SrPd2SiAs in I4mm by r2SCAN meta-GGA → density 7.050 g/cm³, mean distance to the nearest neighbour 2.612 Å, lattice constant a 4.323 Å, lattice constant c 10.17 Å, mean distance from the As site to its 5 nearest neighbours 2.585 Å
CrSr2O2Cl2 in I4/mmm, #139 by r2SCAN meta-GGA (remark: not the ground state) → density 4.298 g/cm³, mean distance to the nearest neighbour 2.441 Å, lattice constant a 4.037 Å, lattice constant c 15.65 Å, mean distance from the Cr site to its 4 nearest neighbours 2.019 Å